{"compound": "BN", "system": "sheet", "method": "GGA-PBE", "electron affinity [eV]": 1.18}